Computed values

According to PBEsol0, C8H10N14O4 [P-1] (under biaxial strain of +1% in the (001) plane) has a calculated minimum direct energy gap of 4.126 eV. At the MS0 level, Fe9Ge [C2/m] (remark: doubtful: it includes the strain energy of another functional's geometry) shows an E_f of -0.08 eV per atom. At the DFT (r2SCAN) level, Pb2CdZnSe4 [Pm] shows a conduction-band effective mass of 0.50 m0. At the SevenNet-l3i5 (machine-learned potential) level, Hf2V3N5 [P-6m2] shows a lowest optical phonon frequency at Γ (imaginary shown as negative) of 56.81 cm-1. According to DFT (r2SCAN), Ti2Co [I4/mcm] has a volumetric mass density of 5.816 g/cc, a mean nearest-neighbour (NN) spacing of 2.515 Å, an a-axis length of 5.841 Å, a cell length c of 5.178 Å and a mean Co-site bond distance (CN = 10) of 2.530 Å. At the hybrid DFT (HSE06) level, NiPd4Se [C2/m] shows a DOS near E_F (about ±0.2 eV) of 0.634 states/eV per atom. At the DFT-PBEsol level, UBi2O6 [P-3m1] (remark: without LO-TO splitting) shows a top zone-centre optical mode of 627 cm-1. At the EAM (force field) level, Co2Cu5Ni5 [C2/m] (under biaxial strain of -0.75% in the (001) plane) shows an atomic volume of 11.2 Å³/atom. At the HSE06+D3 level, Au2Bi2O2SSe [P4mm] shows an atomic volume of 17.9 Å³/atom. At the PET-OMAD-S (machine-learned potential) level, Au3Bi3Te5Se [Cm] shows a lowest optical phonon frequency at Γ (imaginary shown as negative) of 30.95 cm-1. According to SevenNet-0 (machine-learned potential), EuAgSF [P4/nmm] has an E_f of -1.98 eV per atom. At the DFT (r2SCAN) level, Ga3VO7 [R3m] shows an atomic volume of 12.0 Å³/atom. According to DFT-PBEsol, YSc4Ir5 [P4/mmm] has an E_f of -0.95 eV per atom. At the hybrid DFT (HSE06) level, Sc5AsSe4 [Immm] shows a calculated band-gap energy of 0.00 eV. At the RPA@r2SCAN level, MgNi2Al [Fm-3m] shows an E_f of -0.39 eV per atom. At the DFT-PBEsol level, Sr4Te3S [Pm-3m] (under uniaxial strain of -1% in the [001] direction) shows a volumetric mass density of 4.705 g/cc, a mean nearest-neighbour (NN) spacing of 3.208 Å, a shortest center-to-vertex distance in the Te coordination polyhedron of 3.208 Å, a longest Te–neighbour distance in the first coordination sphere of 3.244 Å and a mean strain normal to the load axis of 0.112 %. According to DFT-PBEsol, BaFePtP2 [F222] (-3% uniaxial strain along [110]) has an atomic volume of 18.5 Å³/atom. At the DFT (r2SCAN) level, Pb7Si2C3 [Cm] shows an atomic volume of 26.0 Å³/atom. According to DFT-PBEsol, Sn3SiC [Ima2] (at 2 GPa) has an atomic volume of 19.7 Å³/atom. At the DFT-PBEsol level, Nb2PtNiCu2Al2 [P-4m2] shows a DOS near E_F (about ±0.2 eV) of 0.552 states/eV per atom, a Hill-averaged shear modulus G_H of 44.25 GPa, a Hill Young's modulus E_H of 123.2 GPa, an elastic tensor component C11 of 267.9 GPa, an elastic tensor component C12 of 116.2 GPa and an elastic tensor component C13 of 179.6 GPa. According to r2SCAN+D3(BJ), SiBr3 [R-3] has a calculated band-gap energy of 4.62 eV. At the DFT (r2SCAN) level, Ba2AlGaSn2H2 [P3m1] (under uniaxial strain of +1.5% in the [0001] direction) shows a directionally averaged hole effective mass (harmonic mean) of 0.120 m0, a strain energy E_s of 0.750 meV per atom and a stress along the uniaxial loading direction (positive for tension) of 0.752 GPa. According to PET-OMat-S+D3(BJ) (machine-learned potential), In4AlN5 [Cm] has a Θ_D (elastic) of 428.4 K. According to DFT (r2SCAN), Hf2ZrSiC4 [P3m1] (P3m1 site ordering, fraction of unlike pairs = 40%) has an E − E(P3m1 order, 20% unlike pairs) of 2.167 meV per atom.